Computed values

formula & symmetry & theory & result \\
\hline
B₂MgO₄ & I422 & r²SCAN & formation energy -2.5 eV atom⁻¹ \\
AsLi₇O₂ & P2₁/m & a learned potential, on a structure that the potential relaxed and DFT didn't & volume after relaxation with a machine-learning interatomic potential instead of DFT 10.75 Å³ per atom; ΔE_f with both energy and relaxation from an ML potential instead of DFT -1.535 eV atom⁻¹; ML-potential decomposition energy (negative if stable, structure relaxed by the potential and not by DFT) 51 meV atom⁻¹ \\